DFT-r2SCAN gives a Ga atom (bonded to 4 O; 3.37 Å from the defect) at an O vacancy holding two H (charge +2; as one H on metal and a hydroxyl; the missing O was bonded to 4 In; nearest metals In at 2.3 Å, In at 2.3 Å, In at 2.3 Å, In at 2.6 Å and Ga at 3.6 Å) in low-density a-InGaZnO₄ (ρ = 5.53 g/cm³) (remark: not checked against measurements; a learned potential made the glass; without the cell's charged background, about 0.2 eV higher per unit of positive charge; with the core hole its sign may differ) an initial-state Ga 1s binding energy relative to the average for gallium in the defect-free film of 0.35 eV and a change in the atom's initial-state Ga 1s binding energy on introducing the defect of 0.13 eV.